Simulation summary

When Sc2MoO6 (P42/mnm) is calculated with r2SCAN with the gap of HSE06, with independent particles, the film extinction coefficient at 633 nm is 0.00 and the film refractive index at 633 nm is 2.45.

When the (110) surface of Y3Ni6Al2 (Im-3m) (no spin) is calculated with DFT (r2SCAN), the surface energy per unit area is 1.53 J/m^2.

We ran a learned potential, quasi-harmonic to first order, on a structure that the potential relaxed and DFT didn't on Cu2NiO3 (Pmmn) and found that its coefficient of linear thermal expansion parallel to c at room temperature (machine learning force field) is 13.4 10⁻⁶/K.

When InTa2Se4 (Imm2) is calculated with DFT (r2SCAN), the net magnetic moment μ is 0.00 μB/atom.

We ran r2SCAN+U on K<sub>2</sub>Cu<sub>9</sub>CdV<sub>6</sub>O<sub>26</sub> (Pm, monoclinic) and found that its atomic volume is 12.3 Å³ per atom.

When Ba<sub>4</sub>Ti<sub>11</sub>O<sub>26</sub> (P1, triclinic) is calculated with r2SCANh, the computed bandgap is 3.94 eV.

When AgHg<sub>2</sub>AlS<sub>4</sub> (I-42m, tetragonal) is calculated with an optimally tuned hybrid (PBE-based, with a spin-orbit correction), the computed E<sub>g</sub>^dir − E<sub>g</sub> (optimally tuned hybrid) is 0.02 eV.

We ran DFT (r2SCAN) on Sc<sub>3</sub>Ru<sub>3</sub>CP<sub>2</sub> (P-62m, hexagonal) and found that its atomic volume is 13.9 Å³ per atom.